First-principles data

## reduced-density amorphous InGaZnO4 (ρ = 5.24 g cm⁻³), O atom (bonded to 1 In, 1 Ga and 1 Zn; 3.02 Å from the defect) at an O vacancy holding one H (charge -1; as H on metal; the missing O was bonded to 1 Ga and 2 Zn; nearest metals Zn at 1.6 Å, Ga at 1.7 Å, Zn at 2.1 Å, Zn at 2.8 Å and Zn at 3.7 Å)
HSE06 on r2SCAN geometries results
remark: such values missed their lab check; a learned potential made the glass; it may ionize in a larger cell; metals trap two of the electrons, and in HSE06 such forms are almost never as stable as charge +1
C_Q(¹⁷O): 5.52 MHz